Within r2SCAN, aluminum arsenide [F-43m] ((111)[11-2] shear at a constant hydrostatic pressure of 8 GPa, other stress components relaxed, stress and strain relative to the hydrostatic state) is found to have a shortest Al-As distance (among the unstrained crystal's neighbours, at the highest stress) of 2.38 Å and a longest Al-As distance (among the unstrained crystal's neighbours, at the highest stress) of 2.42 Å.